At the rev-vdW-DF2 level, one Zr atom filling a monovacancy 4.4 Å beneath the Ru(10-11) surface (remark: this method missed its lab check on pure metals) shows a ΔE_sub (Zr from Zr(s), Ru to Ru(s)) of -0.43 eV. According to r²SCAN+rVV10 on rescaled rev-vdW-DF2 geometries, substitutional Ru at the Mo site 4.6 Å below the Mo/Si-terminated (110) surface of tetragonal MoSi2 (remark: the same calculation in rev-vdW-DF2 missed its lab check on pure metals) has a ΔE_sub (Ru from Ru(s), Mo to Mo(s)) of 0.41 eV.